rev-vdW-DF2 run on CH3OH adsorbed on Rh(211) already carrying 9.4 CO adsorbates per square nanometre, 1.07 nm² surface supercell finished: sum of net atomic Bader charges over the adsorbate = 0.13 e, change in work function due to adsorption = -0.30 eV, highest-frequency harmonic mode of the adsorbate = 3564 1/cm